DFT results

A Zn interstitial (Zn_i) in cubic AsIn [F-43m, No. 216] (charge state +2) was studied in r²SCAN (remark: the host's gap nearly or wholly closes in this functional), where its minimum principal value of the onsite force-constant tensor Φ_ii of the zinc atom equals 3.1 eV/Å², its middle eigenvalue of the on-site force-constant matrix of Zn equals 3.2 eV/Å² and its maximum principal value of the onsite force-constant tensor Φ_ii of the zinc atom equals 3.2 eV/Å². A Zn interstitial (Zn_i) in monoclinic Ga2O3 (charge state +2) was studied in PBEsol, where its minimum principal value of the onsite force-constant tensor Φ_ii of the zinc atom equals 6.2 eV/Å², its middle eigenvalue of the on-site force-constant matrix of Zn equals 14.8 eV/Å² and its maximum principal value of the onsite force-constant tensor Φ_ii of the zinc atom equals 21.8 eV/Å².